Computed values

Crystal, Symmetry, System, Theory, Remark, Result
amorphous In2O3, -, "In atom (bonded to 6 O; 3.95 Å from the defect) at an O vacancy holding two H (charge 0; as two H on metals; the missing O was bonded to 4 In; nearest metals In at 2.1 Å, In at 2.2 Å, In at 2.4 Å, In at 2.9 Å and In at 3.9 Å)", LAK on r2SCAN geometries, "such values missed their lab check, which had only other elements; a learned potential made the glass", ¹¹⁵In quadrupole coupling C_Q (eQV_zz/h) -151 MHz
(10-10)-oriented AlN whose outermost Al atoms each carry one OH and whose outermost N atoms each carry one H, -, "Cl atom (bonded to Al; accepting an H bond from O; one of 3 alike) of intact adsorbed AlCl3, adsorbate coverage of 1.08 per nm²", r2SCAN ΔSCF on r2SCAN+rVV10 geometries, "not checked against measurements; the surface is metastable, as it has a lower form; a bond of the surface opens", "E_B(Cl 2p3/2) − E_B(Cl 2p3/2, Cl bonded to Al in AlCl3 gas) -2.84 eV; ΔBE_initial(Cl 2p3/2) vs. Cl bonded to Al in AlCl3(g) -1.77 eV; core-hole screening part of the Cl 2p3/2 CLS relative to Cl bonded to Al in an isolated AlCl3 molecule -1.07 eV"
TiAl3, I4/mmm, "dissolved K, rich limits set by the pure elements or spontaneous vacancies, ignoring other compounds", PBEsol on r2SCAN geometries, the same calculation in r2SCAN missed its lab check, "activation energy for Al-vacancy-mediated diffusion at equilibrium under Ti-rich conditions, referenced to the most stable site 2.80 eV; activation energy for Al-vacancy-mediated diffusion at equilibrium under Al-rich conditions, referenced to the most stable site 4.61 eV"
single Mn atom adsorbed on Cu(110) at a biaxial strain of −1.5%, -, -, r2SCAN+rVV10, -, "shortest distance to an Cu atom at the most stable adsorption site 2.52 Å; vertical adatom height in the most favourable adsorption site, referenced to the clean surface's outermost atom 1.33 Å; Bader charge in the ground-state adsorption site 0.57 e; absolute Hirshfeld spin moment of the adatom at its most stable site 4.72 μ_B"
diamond (carbon), -, "Ti_C, total spin moment of 0 μB in the 0 charge state and 1 μB in the -1 charge state", DD-r2SCAN, -, mass-weighted lattice relaxation ΔQ between the 0 and -1 charge states 3.59 amu^½ Å; maximum ionic displacement between the 0 and -1 charge states 0.48 Å
amorphous In-Zn oxide (In:Zn = 5:1), -, "Zn atom (bonded to 4 O; 3.33 Å from the defect) at an O vacancy holding one H (charge -1; as H on metal; the missing O was bonded to 3 In; nearest metals In at 1.9 Å, In at 2.0 Å, In at 3.4 Å, In at 3.5 Å and Zn at 3.5 Å)", HSE06 on r2SCAN geometries, "such values missed their lab check; a learned potential made the glass; it may ionize in a larger cell; metals trap two of the electrons, and in HSE06 such forms are almost never as stable as charge +1", ⁶⁷Zn NQCC (C_Q) 36.8 MHz
HfZrO4, Pc, "Au on Hf's site, polar orthorhombic phase, Hf and Zr in alternate (001) planes, charge -2, spin 1/2, about C1 symmetry, nucleus: Hf with 7 O at 2.05 to 2.26 Å, 3.68 Å from the atom with the most spin", HSE06, hardly checked against measurements for such a metal; the isotropic part lacks core polarization, ¹⁷⁷Hf Fermi contact hyperfine interaction 1.64 MHz; dipolar ¹⁷⁷Hf hyperfine coupling constant T (A∥ = a_iso + 2T) 0.53 MHz
zircon-type ZrSiO4, -, "La_Zr-F_O pair, charge -1, spin 1/2, about Cs symmetry, nucleus: O with 1 Si at 1.61 Å and 2 Zr at 2.18 to 2.21 Å, 2.21 Å from the atom with the most spin, mean of 2 alike", HSE06, this charge is never the stable one, N_p↑ − N_p↓ in the atom's PAW sphere 0.002 electrons
"hydroxylated (-111) surface of monoclinic HfO2 (2.3 terminal OH/nm², 2.3 bridging OH/nm², 2.3 H2O/nm²)", -, "O atom (bonded to H and C; donating an H bond to O) of intact adsorbed acetic acid, adsorbate coverage of 0.76 per nm²", PBEsol ΔSCF on r2SCAN+rVV10 geometries, "its lab check passed, but had no case like this; at best metastable, as a reacted form is lower", "E_B(O 1s) (adsorbate-free surface E_vac = 0, calibrated to one experimental line) 538.03 eV; O 1s binding energy shift relative to the substrate peak 3.15 eV"
the gas-phase oxidative addition RhH(CO)3 + PH3 → RhH2(PH2)(CO)3, -, -, ωB97X-D3(BJ), -, activation entropy ΔS‡ at 298 K and 1 bar for the singlet pathway from isolated reactants -148.2 J/(mol K); ZPE correction to the singlet barrier height measured from the isolated reactants 4.7 kJ mol⁻¹
amorphous In-Ga-Zn oxide (In:Ga:Zn = 3:2:1), -, "O atom (bonded to 1 In and 2 Ga; 3.00 Å from the defect) at interstitial H (charge -1; as a hydroxyl; nearest metals Ga at 2.5 Å, In at 2.6 Å, Zn at 2.6 Å, Zn at 3.0 Å and In at 3.1 Å)", r²SCAN, "such values missed their lab check; a learned potential made the glass; it may ionize in a larger cell; metals trap two of the electrons, and in HSE06 such forms are almost never as stable as charge +1; includes a lasting rearrangement of the glass; the sign means little, as η is near 1", ¹⁷O quadrupole coupling C_Q (eQV_zz/h) -4.08 MHz; electric-field-gradient (EFG) asymmetry η 0.97
"HCl/Si-covered δ-Ni2Si(100) (b < a < c, Ni-terminated, 15.3 Si/nm²)", -, supercell area of 1.05 nm², rev-vdW-DF2, -, net Bader charge of the adsorbate -0.09 e; work-function difference between the surface with and without the adsorbate 0.14 eV; highest harmonic wavenumber of the adsorbate 2124 cm^-1
one additional O atom incorporated in an amorphous Mo2C matrix, -, mean of the model structures, r²SCAN, "not checked against measurements; a most stable site has a host atom moved to another place, and a lower one may have been missed; a learned potential made the glass", zero-point correction to the solution energy at the most stable site (from triplet O2 gas) 0.04 eV; quantum zero-point correction to the diffusion activation energy -0.01 eV
magnesium oxide, -, "Na_Mg-Li_Mg pair, charge 0, spin 1, about C2v symmetry, nucleus: Mg with 6 O at 2.02 to 2.14 Å, 2.14 Å from the atom with the most spin, mean of 2 alike", HSE06, "HSE06, which gave the structure, may spread the hole too far; the isotropic part lacks core polarization", isotropic HFCC of magnesium-25 2.60 MHz; ²⁵Mg axial hyperfine parameter b (A∥ = a + 2b) -0.35 MHz
amorphous indium zinc oxide with an atomic In:Zn ratio of 1:5, -, "Zn atom (neighbours O at 1.91, 1.94, 1.98 and 2.00 Å; nearest metal Zn at 2.87 Å; 5.08 Å from the defect) at an O vacancy with one H 2.0 Å away (charge 0; as H on metal; the missing O was bonded to 4 Zn; the metals nearest to the vacant site are Zn at 1.9 Å, Zn at 1.9 Å, Zn at 2.3 Å, Zn at 2.4 Å and Zn at 3.4 Å)", LAK on r2SCAN geometries, a learned potential made the glass; it may ionize in a larger cell; this form is never the stable one in HSE06, atomic s spin population ρ_s in the PAW sphere 0.005 electrons; n_p↑ − n_p↓ within the atomic PAW sphere 0.005 electrons; d spin density integrated over the atom's PAW sphere 0.003 electrons
ordered Ga0.5Al0.5Sb, "P-4m2, No. 115", "B_i, chemically ordered alloy, elemental reservoirs (Δμ_i = 0 for all species)", rev-vdW-DF2 with HSE06 band edges, a lower state may be missing; the guest may have taken a host atom's site; not checked against measurements, midgap formation energy 3.07 eV; equilibrium charge state for a mid-gap Fermi level 1 e
4H-silicon carbide, -, "O_C-Ga_Si pair, 4H polytype, charge 0, spin 1/2, on the hexagonal site of Si and the quasi-cubic site of C, about C1 symmetry, nucleus: Si with 4 C at 1.84 to 1.89 Å, 3.15 Å from the atom with the most spin", r2SCAN on HSE06 geometries, -, local spin population from Voronoi analysis 0.018 electrons
gallium phosphide, -, "Si_Ga-Si_Ga pair, charge 0, atom: Si with 3 P at 2.25 to 2.26 Å and 1 Si at 2.54 Å, part of the defect", r²SCAN, -, ground-state Bader charge of Si 1.30 e
amorphous Ga-Zn oxide (Ga:Zn = 5:1), -, "O atom (bonded to 3 Ga; 3.07 Å from the defect) at an O vacancy holding one H (charge +1; as H on metal; the missing O was bonded to 3 Ga; nearest metals Ga at 1.9 Å, Ga at 2.0 Å, Ga at 2.1 Å, Ga at 3.0 Å and Ga at 3.5 Å)", HSE06 on r2SCAN geometries, such values missed their lab check; a learned potential made the glass, ¹⁷O quadrupole coupling C_Q (eQV_zz/h) 2.38 MHz
additional lanthanum atom in the amorphous Ga2O3 matrix, -, "in charge state +3, mean value across supercells", PBEsol on r2SCAN geometries, not checked against measurements; a learned potential made the glass, "E_m (10 Å, from lowest-energy site) 3.52 eV"
the reaction cyclo[C(CF3)CHC(CF3)OSiHO]* → SiHOC(CF3)(CHC(CF3)(O))* on Ir(111), -, -, optB88-vdW//rev-vdW-DF2, the same calculation in rev-vdW-DF2 missed its lab check, activation energy from the adsorbed reactant 0.79 eV
gas-phase TS for protolytic formation of ZnH2 from ZnH(C2H5) and H2 with release of C2H6, -, reaction path with 2S+1 = 1, ωB97X-D3(BJ), -, magnitude of ν_imag 1587 cm^-1; d(Zn–H) of the additional bond between the reactants 1.63 Å; Zn-H Mayer bond order (extra bond between the reactants) 0.34; sum of Hirshfeld charges on the atoms of the first reactant 0.08 e
β-silicon nitride, "P63/m, No. 176", "B_Si, neutral charge state with 1 unpaired electron", HSE06, -, B–N interatomic distance (3 closest N neighbours) 1.58 Å; stretching force constant between boron and each of its 3 nearest nitrogen atoms 7.3 eV/Å²; d(B–N) for the 4th nearest N atom 1.74 Å; spring constant along the line from boron to the 4th closest nitrogen atom -1.7 eV/Å²
"Al,Cl-codoped t-Hf0.5Zr0.5O2 (P42/nmc) with 6.25% Al on the cation sublattice and 3.12% Cl on the anion sublattice", -, "fully relaxed, single Hf15Zr15Al2O62Cl2 SQS", r²SCAN, "not checked against measurements; the tetragonal cell is distorted, and is tetragonal only on average; the cell is held, and may deform if free", mean optical dielectric constant 4.78
reaction SiH(CH3)2(OSiH3) + HF → SiHF(CH3)2 + SiH3(OH) in aqueous solution, -, "1 mol dm⁻³ in pure water, undissociated forms, no explicit solvent", DLPNO-CCSD(T)/CBS//B3LYP-D4 plus ωB97M-V/SMD solvation, checked against only a few measurements; the continuum hydrates HF too weakly, ΔG of reaction (25 °C) -30.9 kJ mol⁻¹
W, Pm-3n, "interstitial I, under 1 bar each of HI and H2, if no compound forms", r²SCAN, "not checked against measurements; the small cell strains the interstitial, raising its energy", log10 of the iodine solubility (atoms per host atom) at 100 °C -170.4; log10 of the iodine solubility (atoms per host atom) at 400 °C -96.8; log10 of the iodine solubility (atoms per host atom) at 800 °C -62.6
oxidative attack of peracetic acid on the Si–Ge bond of Si(OH)3–Ge(GeH3)3 (a cluster mimicking SiGe) in aqueous medium, -, "1 M etchant, +3 explicit H2O, multi-step oxidation", r2SCAN-D4/SMD//B3LYP-D4, "this method missed its lab check; in ωB97M-V/SMD it lies below a neighboring minimum, so is no barrier from that side", "ΔG of TS2 vs. separated reactants (H transfer, 25 °C) 39.4 kJ mol⁻¹"
cobalt monosilicide, "P213, No. 198", "free-standing [110] nanowire (d = 1.35 nm), 84 atoms per unit cell, composition Co42Si42, T = 300 K, transport along the wire axis, projected onto atomic spheres", r²SCAN, "magnetic here, unlike the bulk, perhaps spuriously; very sensitive to the Fermi level", "ballistic conductance projected onto the under-coordinated atoms, normalised to the total 62.0 %"
"SiCl2N(CH3)2(ads) → N(CH3)2(ads) + SiCl2(ads) on ScSi(010) (Sc/Si termination, cell axes c < a < b)", -, -, r2SCAN+rVV10//rev-vdW-DF2, not checked against measurements, "reaction energy relative to isolated adsorbed species, without coadsorbate interactions -0.09 eV"
SiHCl3* dissociation to SiHCl2* and Cl* on the Ni/Si-terminated NiSi(111) surface at a preadsorbed PF3 coverage of 2.6 nm⁻², -, supercell area of 1.16 nm², RPBE//rev-vdW-DF2, "the layer rearranges into a higher form than its reference, and a lower one may exist; the saddle is mainly another motion than the bond's breaking; the reactant is unbound in this method, so this means little", activation energy from the adsorbed reactant 1.34 eV
cleavage of the Si–O bond in the Ga silicate model cluster Si(OH)3-OGa(OH)2(H2O) by aqueous HF in the presence of H3O⁺, -, "associative reaction path, 1 M etchant as a preformed complex, 3 added explicit waters", ωB97M-V/SMD//B3LYP-D4, "this method missed its lab check; the metal has fewer neighbors than in many solids, so may react far more easily than its film; the metal may hold too few waters; forms with a further bridge, which can be much lower, were left out", "log₁₀(k_TST/s⁻¹) per bond (25 °C, [preassociated etchant] = 1 M) 2.9"
"Si nitride Si-N bond cleavage by H2PO4⁻ (Si(NHSiH3)(OH)2-NHSiH3 cluster, aqueous phase)", -, "3 added explicit waters, c(etchant) = 1 mol/L, associative path instead of the lowest path located", PBE0-D3(BJ)/SMD//B3LYP-D4, this method missed its lab check; ωB97M-V's Si-N barriers are far below those from measured etch rates, Gibbs free energy barrier at 25 °C (largest rise from the reactants or any preceding minimum) 56.6 kJ mol⁻¹